PBEsol predicts that BaSrMg4In2Ga2 (space group Amm2) has a lowest zone-center optical phonon frequency (negative if imaginary) of 62.14 cm-1.
PET-OMat-S (machine-learned potential) predicts that Be2Cd4SeTe5 (space group P3m1, trigonal) has a lowest zone-center optical phonon frequency (negative if imaginary) of 15.79 cm-1, a κ_l,avg (300 K) of 2.518 W m⁻¹ K⁻¹, a 300 K lattice thermal conductivity (LTC) transverse to the c axis of 2.686 W m⁻¹ K⁻¹, a lattice thermal conductivity in the c direction at 300 K of 2.180 W m⁻¹ K⁻¹ and an average lattice thermal conductivity of the isotopically pure crystal at 300 K of 2.558 W m⁻¹ K⁻¹.
PET-OMat-S (machine-learned potential) gives Sr2LaAl9 (space group R-3m, rhombohedral) a lowest zone-center optical phonon frequency (negative if imaginary) of 80.33 cm-1.
r2SCAN predicts that Na3WO3F3 (space group R3, rhombohedral) (+1.2% uniaxial strain along [0001]) has a lowest zone-center optical phonon frequency (negative if imaginary) of 129.9 cm-1, an orientationally averaged electronic relative permittivity ε_r,∞ of 2.383, a zero-frequency electronic refractive index (directional average) of 1.544 and a birefringence Δn (n_e − n_o) of -0.081.